Computed values

SOGGA gives intermetallic Mg2ZnAl (Amm2, orthorhombic) a longitudinal speed of sound in a polycrystal of 5.381 km/s, a transverse speed of sound in a polycrystal of 2.895 km/s and an elastic Debye temperature of 364.4 K.
r2SCAN meta-GGA predicts that intermetallic SrIrCo (Imma, orthorhombic) has a longitudinal speed of sound in a polycrystal of 3.849 km/s, a transverse speed of sound in a polycrystal of 1.880 km/s and an elastic Debye temperature of 237.3 K.
PET-OMAD-S (machine-learned potential) predicts that intermetallic Pd3Al (Pm-3m, cubic) has a longitudinal speed of sound in a polycrystal of 4.894 km/s, a transverse speed of sound in a polycrystal of 2.210 km/s and an elastic Debye temperature of 306.2 K.
PET-MAD-S 1.6 (machine-learned potential) gives intermetallic Sr2Au6In (Fm-3m, cubic) a longitudinal speed of sound in a polycrystal of 2.787 km/s, a transverse speed of sound in a polycrystal of 1.108 km/s and an elastic Debye temperature of 129.8 K.
PET-OMat-S (machine-learned potential) predicts that the cesium rubidium rhodium oxide Cs2RbRhO6 (Fm-3m, cubic) has a longitudinal speed of sound in a polycrystal of 3.222 km/s, a transverse speed of sound in a polycrystal of 1.729 km/s and an elastic Debye temperature of 208.6 K.
PET-OMat-S (machine-learned potential) gives the chromium germanide Cr7Ge (Pm-3, cubic) a longitudinal speed of sound in a polycrystal of 6.810 km/s, a transverse speed of sound in a polycrystal of 3.654 km/s and an elastic Debye temperature of 533.0 K.
GFN1-xTB (tight binding) predicts that intermetallic HfIr7 (Fm-3m, cubic) has a longitudinal speed of sound in a polycrystal of 3.835 km/s, a transverse speed of sound in a polycrystal of 2.184 km/s and an elastic Debye temperature of 284.8 K.
PET-OMat-S (machine-learned potential) predicts that the strontium tin selenide Sr3SnSe (Pm-3m, cubic) has a longitudinal speed of sound in a polycrystal of 3.425 km/s, a transverse speed of sound in a polycrystal of 1.940 km/s and an elastic Debye temperature of 188.6 K.
PET-OMat-S (machine-learned potential) predicts that double perovskite barium manganese tungstate (Fm-3m, cubic) (remark: not the ground state) has a longitudinal speed of sound in a polycrystal of 5.371 km/s, a transverse speed of sound in a polycrystal of 2.965 km/s and an elastic Debye temperature of 403.5 K.
GGA-PBEsol gives BeMg2Te3 (Cmc21) a longitudinal speed of sound in a polycrystal of 3.953 km/s, a transverse speed of sound in a polycrystal of 1.992 km/s and an elastic Debye temperature of 216.0 K.
r2SCAN meta-GGA gives B5P2AsSb2 (Imm2) a longitudinal speed of sound in a polycrystal of 7.708 km/s, a transverse speed of sound in a polycrystal of 4.954 km/s and an elastic Debye temperature of 664.6 K.
r2SCAN meta-GGA gives intermetallic Fe6Co (R-3m, rhombohedral) a longitudinal speed of sound in a polycrystal of 5.894 km/s, a transverse speed of sound in a polycrystal of 3.002 km/s and an elastic Debye temperature of 442.9 K.
GGA-PBEsol predicts that Sc2ZrCo3 (P4/mmm) has a longitudinal speed of sound in a polycrystal of 5.664 km/s, a transverse speed of sound in a polycrystal of 3.011 km/s and an elastic Debye temperature of 406.6 K.
r2SCAN meta-GGA gives the manganese gallium silicide Mn3Ga2Si (Cmmm, orthorhombic) (with the lattice vectors of Mn3Al2Si) a longitudinal speed of sound in a polycrystal of 5.730 km/s, a transverse speed of sound in a polycrystal of 3.276 km/s and an elastic Debye temperature of 464.4 K.
GGA-PBEsol gives MoTi4GeSi2 (Cmcm, orthorhombic) a longitudinal speed of sound in a polycrystal of 6.585 km/s, a transverse speed of sound in a polycrystal of 3.435 km/s and an elastic Debye temperature of 467.6 K.
CHGNet 0.3.0 (machine-learned potential) predicts that Ba2ReNiO6 (Fm-3m) has a longitudinal speed of sound in a polycrystal of 4.576 km/s, a transverse speed of sound in a polycrystal of 2.160 km/s and an elastic Debye temperature of 303.4 K.